DFT results

Y₅IrZn₄ [P4/mmm] by r2SCAN -> Y 4d PDOS at EF (states/eV/Y atom) 0.99, Ir 5d PDOS at EF (states/eV/Ir atom) 0.59, Zn 3d PDOS at EF (states/eV/Zn atom) 0.019
Ac3AgHg2 [Cmmm] by r2SCAN -> Ac 6d PDOS at EF (states/eV/Ac atom) 1.24, Ac 5f PDOS at EF (states/eV/Ac atom) 0.14, Ag 4d PDOS at EF (states/eV/Ag atom) 0.078, Hg 5d PDOS at EF (states/eV/Hg atom) 0.041
CuGa₄ [Cmmm] by r2SCAN -> Cu 3d PDOS at EF (states/eV/Cu atom) 0.085, Ga 4s PDOS at EF (states/eV/Ga atom) 0.054, Ga 4p PDOS at EF (states/eV/Ga atom) 0.32
BaAu₂Si₂ [I4/mmm] by r2SCAN -> Ba 5d PDOS at EF (states/eV/Ba atom) 0.41, Au 5d PDOS at EF (states/eV/Au atom) 0.11, Si 3p PDOS at EF (states/eV/Si atom) 0.41